Computed values

We ran HSE on the H_O defect in amorphous Si-N-O (40 at.% N and 20 at.% O, balance Si) (remark: this method missed its lab check in oxides; a learned potential made the glass) and found that its spread (1σ) across sites of the vertical defect level above E_v for charge 0 to +1 is 0.54 eV and its spread (1σ) across sites of the vertical defect level above E_v for charge 0 to -1 is 0.58 eV.
When Li on Al's site in amorphous Al2O3 is calculated with HSE (remark: this method missed its lab check; a learned potential made the glass), the spread (1σ) across sites of the vertical defect level above E_v for charge -1 to -2 is 0.48 eV.
When interstitial Cu in amorphous HfAl2O5 is calculated with HSE (remark: this method missed its lab check; a learned potential made the glass), the spread (1σ) across sites of the vertical defect level above E_v for charge +2 to +1 is 0.27 eV, the spread (1σ) across sites of the vertical defect level above E_v for charge +1 to +2 is 0.58 eV and the spread (1σ) across sites of the vertical defect level above E_v for charge -1 to 0 is 0.46 eV.
We ran HSE on the V_O defect in amorphous O-Al-Mg (28.6 at.% Al and 14.3 at.% Mg, balance O) (remark: this method missed its lab check; a learned potential made the glass) and found that its spread (1σ) across sites of the vertical defect level above E_v for charge +1 to +2 is 0.51 eV, its spread (1σ) across sites of the vertical defect level above E_v for charge +1 to 0 is 0.27 eV, its spread (1σ) across sites of the vertical defect level above E_v for charge 0 to +1 is 0.40 eV, its spread (1σ) across sites of the vertical defect level above E_v for charge -1 to 0 is 0.69 eV and its spread (1σ) across sites of the vertical defect level above E_v for charge -2 to -1 is 0.76 eV.
When the Sn_Ta defect in amorphous O-Ta (28.6 at.% Ta, balance O) is calculated with HSE (remark: this method missed its lab check; a learned potential made the glass; only 3 of 6 sites gave a value), the spread (1σ) across sites of the vertical defect level above E_v for charge -2 to -3 is 0.14 eV.
When the Cu_Ga defect in amorphous O-In-Ga-Zn (14.3 at.% In, 14.3 at.% Ga and 14.3 at.% Zn, balance O) is calculated with HSE (remark: this method missed its lab check; a learned potential made the glass), the spread (1σ) across sites of the vertical defect level above E_v for charge 0 to -1 is 0.26 eV, the spread (1σ) across sites of the vertical defect level above E_v for charge -1 to 0 is 0.12 eV and the spread (1σ) across sites of the vertical defect level above E_v for charge -2 to -1 is 0.43 eV.
When the Ta_Hf defect in amorphous O-La-Hf (18.2 at.% La and 18.2 at.% Hf, balance O) is calculated with HSE (remark: this method missed its lab check; a learned potential made the glass; only 2 of 6 sites gave a value), the spread (1σ) across sites of the vertical defect level above E_v for charge 0 to -1 is 0.20 eV.
We ran HSE on Fe on Si's site in amorphous La2Si2O7 (remark: this method missed its lab check; a learned potential made the glass; only 2 of 6 sites gave a value) and found that its spread (1σ) across sites of the vertical defect level above E_v for charge 0 to +1 is 0.10 eV and its spread (1σ) across sites of the vertical defect level above E_v for charge -2 to -3 is 0.39 eV.
We ran HSE on the Nb_Zr defect in amorphous O-Zr-Si (16.7 at.% Zr and 16.7 at.% Si, balance O) (remark: this method missed its lab check; a learned potential made the glass) and found that its spread (1σ) across sites of the vertical defect level above E_v for charge +1 to 0 is 0.45 eV, its spread (1σ) across sites of the vertical defect level above E_v for charge 0 to +1 is 0.45 eV and its spread (1σ) across sites of the vertical defect level above E_v for charge -1 to 0 is 0.22 eV.
When the Cu_i defect in amorphous O-Si (33.3 at.% Si, balance O) is calculated with HSE (remark: this method missed its lab check; a learned potential made the glass; HSE06 spreads holes too much in silica), the spread (1σ) across sites of the vertical defect level above E_v for charge +2 to +1 is 0.46 eV, the spread (1σ) across sites of the vertical defect level above E_v for charge +1 to 0 is 0.11 eV, the spread (1σ) across sites of the vertical defect level above E_v for charge 0 to +1 is 0.47 eV, the spread (1σ) across sites of the vertical defect level above E_v for charge 0 to -1 is 0.18 eV and the spread (1σ) across sites of the vertical defect level above E_v for charge -1 to 0 is 0.32 eV.
We ran HSE on the Ge_Si defect in amorphous O-Hf-Si-N (18.2 at.% Hf, 18.2 at.% Si and 18.2 at.% N, balance O) (remark: this method missed its lab check in oxides; a learned potential made the glass) and found that its spread (1σ) across sites of the vertical defect level above E_v for charge -1 to 0 is 1.15 eV, its spread (1σ) across sites of the vertical defect level above E_v for charge -1 to -2 is 0.46 eV and its spread (1σ) across sites of the vertical defect level above E_v for charge -2 to -1 is 0.42 eV.
We ran HSE on the C_O defect in amorphous Al-O-N (42.9 at.% O and 14.3 at.% N, balance Al) (remark: this method missed its lab check in oxides; a learned potential made the glass; often inside a band) and found that its spread (1σ) across sites of the vertical defect level above E_v for charge +1 to +2 is 0.28 eV and its spread (1σ) across sites of the vertical defect level above E_v for charge -1 to -2 is 0.62 eV.
When the Ge_Si defect in amorphous O-Hf-Si (16.7 at.% Hf and 16.7 at.% Si, balance O) is calculated with HSE (remark: this method missed its lab check; a learned potential made the glass), the spread (1σ) across sites of the vertical defect level above E_v for charge -1 to 0 is 0.63 eV and the spread (1σ) across sites of the vertical defect level above E_v for charge -2 to -1 is 0.25 eV.
When the Sn_Al defect in amorphous Al-N (50 at.% N, balance Al) is calculated with HSE (remark: this method missed its lab check in oxides; a learned potential made the glass; only 3 of 6 sites gave a value), the spread (1σ) across sites of the vertical defect level above E_v for charge +1 to 0 is 0.41 eV.
We ran HSE on the N_i defect in amorphous O-La-Al (20 at.% La and 20 at.% Al, balance O) (remark: this method missed its lab check; a learned potential made the glass) and found that its spread (1σ) across sites of the vertical defect level above E_v for charge 0 to +1 is 0.40 eV, its spread (1σ) across sites of the vertical defect level above E_v for charge 0 to -1 is 0.19 eV, its spread (1σ) across sites of the vertical defect level above E_v for charge -1 to 0 is 0.46 eV, its spread (1σ) across sites of the vertical defect level above E_v for charge -2 to -1 is 0.31 eV, its spread (1σ) across sites of the vertical defect level above E_v for charge -2 to -3 is 0.14 eV and its spread (1σ) across sites of the vertical defect level above E_v for charge -3 to -2 is 0.37 eV.
We ran HSE on Cd on Hf's site in amorphous HfO2 (remark: this method missed its lab check; a learned potential made the glass; only 3 of 6 sites gave a value) and found that its spread (1σ) across sites of the vertical defect level above E_v for charge -2 to -1 is 0.09 eV.
We ran HSE on the Co_Si defect in amorphous O-Si-N (36.4 at.% Si and 18.2 at.% N, balance O) (remark: this method missed its lab check in oxides; a learned potential made the glass; HSE06 spreads holes too much in silica; only 2 of 6 sites gave a value) and found that its spread (1σ) across sites of the vertical defect level above E_v for charge +1 to 0 is 0.29 eV.
When the Sb_Nb defect in amorphous O-Nb (28.6 at.% Nb, balance O) is calculated with HSE (remark: this method missed its lab check; a learned potential made the glass), the spread (1σ) across sites of the vertical defect level above E_v for charge -1 to 0 is 0.31 eV, the spread (1σ) across sites of the vertical defect level above E_v for charge -1 to -2 is 0.24 eV and the spread (1σ) across sites of the vertical defect level above E_v for charge -2 to -1 is 0.32 eV.
When the Ti_i defect in amorphous O-La (40 at.% La, balance O) is calculated with HSE (remark: this method missed its lab check; a learned potential made the glass; only 2 of 5 sites gave a value), the spread (1σ) across sites of the vertical defect level above E_v for charge +2 to +3 is 0.25 eV.
When the Pd_Zr defect in amorphous O-Zr (33.3 at.% Zr, balance O) is calculated with HSE (remark: this method missed its lab check; a learned potential made the glass; only 3 of 6 sites gave a value; often inside a band), the spread (1σ) across sites of the vertical defect level above E_v for charge -3 to -4 is 0.00 eV.
When the C_i defect in amorphous O-Sc (40 at.% Sc, balance O) is calculated with HSE (remark: this method missed its lab check; a learned potential made the glass), the spread (1σ) across sites of the vertical defect level above E_v for charge -4 to -3 is 0.28 eV.
We ran HSE on interstitial K in amorphous TeO2 (remark: this method missed its lab check; a learned potential made the glass; only 3 of 6 sites gave a value) and found that its spread (1σ) across sites of the vertical defect level above E_v for charge 0 to +1 is 0.38 eV.
When the Cu_Al defect in amorphous O-Al-Si (25 at.% Al and 12.5 at.% Si, balance O) is calculated with HSE (remark: this method missed its lab check; a learned potential made the glass; HSE06 spreads holes too much in silica), the spread (1σ) across sites of the vertical defect level above E_v for charge 0 to -1 is 0.33 eV and the spread (1σ) across sites of the vertical defect level above E_v for charge -2 to -1 is 0.56 eV.
We ran HSE on Pd on Si's site in amorphous Si3N4 (remark: this method missed its lab check in oxides; a learned potential made the glass; only 2 of 6 sites gave a value) and found that its spread (1σ) across sites of the vertical defect level above E_v for charge +1 to 0 is 0.25 eV.